Calculated properties

Formula & Space group & System & Theory & Remark & VBM depth below vacuum [eV] \\
\hline
trigonal In$_{2}$TeSe & P-3m1, no. 164 & freestanding sheet, 2-layer stack & TASK & - & 5.8 \\
hexagonal Na$_{3}$Ba$_{3}$PBi$_{2}$ & P-62m, no. 189 & (10-10)-oriented surface, 7.2 Å thick & HSE06 hybrid DFT & - & 3.2 \\
trigonal Mo$_{2}$TiSiC$_{4}$ & P3m1, no. 156 & (11-20)-oriented surface, 8.3 Å thick & DFT-LDA & - & 4.5 \\
rhombohedral BiBaO$_{3}$ & - & (10-10)-oriented surface, 3.6 Å thick & HSE06 hybrid DFT & doubtful: this k-mesh is coarse for a metal & 5.8 \\
monoclinic Cu$_{3}$Ag$_{2}$F$_{8}$ & C2/m, no. 12 & (110)-oriented surface, 5.1 Å thick & HSE06 hybrid DFT & - & 7.5 \\
hexagonal PbAt$_{2}$ & P6$_{3}$mc, no. 186 & freestanding sheet, 4-layer stack & HSE06 hybrid DFT & - & 6.1 \\
rhombohedral SnPb$_{4}$S$_{5}$ & R-3m, no. 166 & (11-20)-oriented surface, 6.2 Å thick & DFT (PBEsol) & - & 4.3 \\
trigonal AlInPSb & P3m1, no. 156 & (11-20)-oriented surface, 8.5 Å thick & DFT (PBEsol) & - & 5.1 \\
monoclinic InTlF$_{3}$ & C2/m, no. 12 & (110)-oriented surface, 12.5 Å thick & r2SCAN+SOC & - & 6.1 \\
RbNa2TaSe4 & I-42m & (100) surface, 7.5 Å film & r2SCAN+D3(BJ) & - & 6.1 \\
tetragonal AgLaOSe & P4/nmm, no. 129 & (100)-oriented surface, 8.2 Å thick & HISS & - & 4.4 \\
AuAsO4 & I-4 & (100) surface, 15.1 Å film & TASK & - & 8.2 \\
MoWS$_{4}$ & - & freestanding sheet & HSE06 hybrid DFT & - & 6.2 \\
Cu2HgSiS3Se & Cm & (010) surface, 7.8 Å film & r2SCAN+D3(BJ) & - & 5.9 \\
Rb2VF2Cl4 & C2/m & (110) surface, 16.8 Å film & DFT (PBEsol) & - & 5.5 \\
rhombohedral TaS$_{2}$H & R3m, no. 160 & freestanding sheet, 4-layer stack & TASK & doubtful & 6.6 \\